NbCs$_{2}$OCl$_{4}$F [I4mm, no. 107] was studied in r²SCANh, where its calculated min. direct gap equals 3.59 eV and its volumetric mass density equals 3.40 g/cm3.
FeLiRb$_{2}$O$_{4}$ [Cmc2$_{1}$, no. 36] was studied in PBE0, where its maximum magnetic moment on an individual atom equals 2.23 μ_B, its J$_{s}$ equals 0.26 T and its energy gain of the FM state over the most stable alternative spin configuration equals 0.0 meV per magnetic atom.